Computed values

SrIrGe [P2₁3] was studied in DFT-r2SCAN, where its plasma frequency ω_p equals 3.42 eV, its root mean square (RMS) electron velocity on the Fermi surface equals 3.75 ×10⁵ m/s and its interconnect figure of merit ρλ equals 18.3 ×10⁻¹⁶ Ω m².

NiPd(BO₃)₂ [R3̄] was studied in r2SCAN+U, where its average Bader volume of Ni equals 8.6 Å^3, its average Bader volume of Pd equals 10.7 Å^3, its average Bader volume of B equals 1.5 Å^3 and its average Bader volume of O equals 11.3 Å^3.

Within DFT-r2SCAN, Ca₃Ag₈ [C2/m] is found to have an Im ε_inter at ħω = 0.5 eV of 84, an Im ε_inter at ħω = 0.75 eV of 55, an Im ε_inter at ħω = 1 eV of 30, an Im ε_inter at ħω = 1.25 eV of 16, an Im ε_inter at ħω = 1.5 eV of 11 and an Im ε_inter at ħω = 2 eV of 8.3.

Within r2SCAN+rVV10, CsEuAt₃ [Cmcm] is found to have an EFG V_zz (Cs) of 2.05 ×10²¹ V/m², an asymmetry parameter of the electric field gradient at Cs of 0.07, a magnitude of the Cs quadrupole coupling constant of 0.170 MHz, a highest NQR transition frequency for Cs of 0.036 MHz, an EFG V_zz (Eu) of 1.74 ×10²¹ V/m² and an asymmetry parameter of the electric field gradient at Eu of 0.30.

PuO(OH) [P2₁/m] was studied in DFT-r2SCAN, where its electron effective mass along [010] equals 8.8 m_e.

Within r2SCAN+rVV10, Cs₃Nb₂Br₉ [P6₃/mmc] is found to have an average Bader volume of Cs of 36.8 Å^3, an average Bader volume of Nb of 14.1 Å^3 and an average Bader volume of Br of 35.9 Å^3.

Within DFT-r2SCAN, CaPtIn₃ [I4mm] is found to have an Im ε_inter at ħω = 0.5 eV of 26, an Im ε_inter at ħω = 0.75 eV of 18, an Im ε_inter at ħω = 1 eV of 19, an Im ε_inter at ħω = 1.25 eV of 18, an Im ε_inter at ħω = 1.5 eV of 15 and an Im ε_inter at ħω = 2 eV of 16.

BaLaCuO₄ [I4mm] was studied in DFT-r2SCAN, where its E_f equals -2.43 eV per atom.

Sc4ZnGa3 [R-3m] was studied in DFT-r2SCAN, where its Im ε_inter at ħω = 0.5 eV equals 3.9, its Im ε_inter at ħω = 0.75 eV equals 8.8, its Im ε_inter at ħω = 1 eV equals 13, its Im ε_inter at ħω = 1.25 eV equals 28, its Im ε_inter at ħω = 1.5 eV equals 37 and its Im ε_inter at ħω = 2 eV equals 27.

Within DFT-r2SCAN, ScNbMn₄ [R3m] is found to have a smallest manganese–manganese separation d_min of 2.50 Å, a nearest-neighbour Sc–Mn distance of 2.87 Å and a nearest-neighbour Nb–Mn distance of 2.96 Å.

YFeSn₂ [P1̄] was studied in DFT-r2SCAN, where its average volume per atom equals 23.4 A^3/atom.

AgAl₂OCl₅ [Pbca] was studied in DFT-r2SCAN, where its m_e* equals 0.51 m_e.

Within r2SCAN+rVV10, Cs₃La₂SmS₆ [C2/m] is found to have a conduction-band density-of-states effective mass of 1.3 m_e, a N_C (300 K) of 3.6e+19 cm⁻³, a gap to the next-higher conduction band of 0.43 eV, an effective mass of a hole (m*_h) of 1.5 m_e, a hole DOS mass m_dh of 3.1 m_e and an effective density of states in the valence band at room temperature of 1.4e+20 cm⁻³.

Cu₄TiS₄ [I4̄2m] was studied in DFT-HSE06, where its calculated minimum direct energy gap equals 2.74 eV and its calculated band-gap energy (incl. SOC) equals 2.37 eV.

Within DFT-r2SCAN, MgRhBi [F4̄3m] is found to have a bulk modulus B of 92 GPa.

Within DFT-r2SCAN, ScNi15Ge4 [P4/mmm] is found to have a ρλ product along the least favorable axis of 39.4 ×10⁻¹⁶ Ω m² and a spin polarization P of the electric current of 6 %.